Simulation summary

r2SCAN run on CaNiSb in Pnma, no. 62 finished: intraband plasma frequency = 3.35 eV, r.m.s. Fermi speed = 4.06 ×10⁵ m/s, ρλ = 18.6 ×10⁻¹⁶ Ω m², lowest plasma frequency ωp = 2.64 eV, plasma frequency along the direction where it is highest = 4.28 eV, ρλ along the most favorable axis = 11.0 ×10⁻¹⁶ Ω m²
HSE06 run on Ba2CdZnO2Te2 in P3m1, no. 156 finished: theoretical energy band gap = 2.68 eV
r²SCAN+rVV10 run on La5PTe4 in I4/mmm, no. 139 finished: interband ε2 at 3 eV = 3.6, interband ε2 at 5 eV = 9.5
r²SCAN+rVV10 run on C6H17NO2P2 in P-1, no. 2 finished: elastic stiffness C45 = 0.7 GPa, elastic stiffness C46 = -0.8 GPa, elastic stiffness C56 = 0.3 GPa
r2SCAN run on Mg2ZrZn in P4mm, no. 99 finished: shear modulus μ = 40.9 GPa, modulus of elasticity in tension = 100 GPa, Poisson ratio (ν) = 0.23, theoretical density = 4.24 g/cc, bulk modulus −V(∂P/∂V) = 60.9 GPa, universal anisotropy index A^U = 0.86
r²SCAN+U run on Li7Mn5O12 in P-1, no. 2 finished: Mn 3d orbital occupancy per atom = 4.9, occupied Mn 3d band centre relative to the VBM = -4.13 eV, O 2p orbital occupancy per atom = 5.1, occupied O 2p band centre relative to the VBM = -3.53 eV
r2SCAN run on L21 Co2TiSn finished: average Bader volume per Co atom = 14.1 Å³, average Bader volume per Ti atom = 9.8 Å³, average Bader volume per Sn atom = 17.6 Å³
r²SCAN+rVV10 run on RbLiThTe3 in Cmcm finished: theoretical energy band gap = 2.00 eV
r2SCAN run on Hf4Pd in I4/mmm, no. 139 finished: Hf 5d projected DOS at the Fermi level (states/eV per Hf atom) = 0.84, Pd 4d projected DOS at the Fermi level (states/eV per Pd atom) = 0.25
r²SCAN+rVV10 shifted to the HSE06 gap run on CsK2AgO2 in I4/mmm, no. 139 finished: direct absorption edge (α = 1 μm⁻¹) = 3.27 eV, theoretical blueshift of the absorption onset from the bandgap = 0.48 eV, direct absorption edge (α = 10 μm⁻¹) = 4.23 eV, coefficient of direct absorption for 589 nm light = 0.00 per μm, ideal solar cell efficiency η (thickness L = 0.5 μm, direct absorption) = 2.4 %
r²SCAN+rVV10 run on CsEuZnSe3 in Cmcm, no. 63 finished: magnetic moment per atom = 0.00 μB per atom
r²SCAN+rVV10 run on NpOBr in P4/nmm finished: CBM effective mass = 5.00 mₑ
r2SCAN run on Sc3MnPd12 in P4/mmm finished: average Bader volume per Sc atom = 9.8 Å³, average Bader volume per Mn atom = 11.1 Å³, average Bader volume per Pd atom = 17.3 Å³
r²SCAN+U run on Li3Sc2VO6 in P-1, no. 2 finished: energy above the ground-state hull = 39 meV atom⁻¹, theoretical density = 3.65 g/cc
r2SCAN run on V4MoCr3 in Pmmm, no. 47 finished: shortest V–Cr distance = 2.53 Å, shortest V–Mo distance = 2.57 Å
r2SCAN run on Y2NiZn16 in R3m, no. 160 finished: interband ε2 at 0.5 eV = 128, interband ε2 at 0.75 eV = 64, interband ε2 at 1 eV = 40, interband ε2 at 1.25 eV = 29, interband ε2 at 1.5 eV = 26, interband ε2 at 2 eV = 20
r2SCAN run on PbBiPuO6 in P-31c, no. 163 finished: ab-plane hole mass = 4.8 mₑ, hole eff. mass (c direction) = 1.6 mₑ
r²SCAN+U run on CrVO4 in Imma finished: theoretical minimum direct band gap = 1.34 eV
r2SCAN run on Ag3Rh(PO4)2 in C2/m finished: splitting of the top two valence bands = 0.42 eV
r2SCAN run on La2PtZn5 in Cmcm, no. 63 finished: Fermi-level density of states g(EF) in the presence of SOC = 0.56 per eV per atom, SOC-corrected cohesive energy = 3.09 eV atom⁻¹
r²SCAN+rVV10 run on ZrSnSe3S in Pmn21, no. 31 finished: Zr 4d projected DOS at the Fermi level (states/eV per Zr atom) = 0.087, Sn 5s projected DOS at the Fermi level (states/eV per Sn atom) = 0.068, Sn 5p projected DOS at the Fermi level (states/eV per Sn atom) = 0.005, Se 4p projected DOS at the Fermi level (states/eV per Se atom) = 0.14, S 3p projected DOS at the Fermi level (states/eV per S atom) = 0.050
r2SCAN run on potassium metaarsenate (KAsO3) in P-1, no. 2 finished: bulk modulus B0 = 23 GPa
r2SCAN run on K(HF)(H2PO4) in P21/c, no. 14 finished: K 3p orbital occupancy per atom = 6.0, occupied K 3p band centre relative to the VBM = -10.24 eV, H 1s orbital occupancy per atom = 0.3, occupied H 1s band centre relative to the VBM = -6.88 eV, P 3p orbital occupancy per atom = 1.1, occupied P 3p band centre relative to the VBM = -4.89 eV
r2SCAN run on Zn2Sn3O8 in P63mc, no. 186 finished: splitting of the top two valence bands = 0.00 eV
r²SCAN+U+rVV10 run on RbSrTiCl6 in Cc, no. 9 finished: magnetic moment per atom = 0.11 μB per atom
r2SCAN run on YPd15Sn4 in P4/mmm, no. 123 finished: mean atomic volume = 16.2 Å^3/atom
r²SCAN+rVV10 run on C14H16N2O2 in C2/c, no. 15 finished: N 2p orbital occupancy per atom = 4.1, occupied N 2p band centre relative to the VBM = -5.72 eV
r2SCAN run on CsK2PdF5 in P4/mbm, no. 127 finished: energy above the ground-state hull = 0.0 meV atom⁻¹, cohesive energy = 3.73 eV atom⁻¹, theoretical density = 4.12 g/cc
r²SCAN+rVV10 shifted to the HSE06 gap run on Na3MgIn3Cl8 in R-3m, no. 166 finished: direct absorption edge (α = 1 μm⁻¹) = 3.58 eV, theoretical blueshift of the absorption onset from the bandgap = 0.52 eV, direct absorption edge (α = 10 μm⁻¹) = 3.67 eV, coefficient of direct absorption for 589 nm light = 0.00 per μm, ideal solar cell efficiency η (thickness L = 0.5 μm, direct absorption) = 0.8 %
r²SCAN+rVV10 shifted to the HSE06 gap run on Cs2Li2SnBr6 in C2/m, no. 12 finished: static refractive index n(0) = 1.83, high-frequency relative permittivity = 3.36, real refractive index (589 nm) = 1.90, static electronic birefringence = 0.043, double refraction for 589 nm light = 0.050, Abbe number = 18
r2SCAN run on LiSr2AlSi2 in Ibam finished: percentage of solar radiation absorbed by an opaque slab = 57 %, T_lum (film thickness 10 nm) = 25 %, width of the photon-energy range with hyperbolic dispersion = 0.00 eV, average interband contribution to Im(ε) in the 800–2500 nm range = 5.7
r2SCAN run on La2Pd4SnGe3 in P-4m2 finished: theoretical fundamental gap including spin–orbit effects = 0.00 eV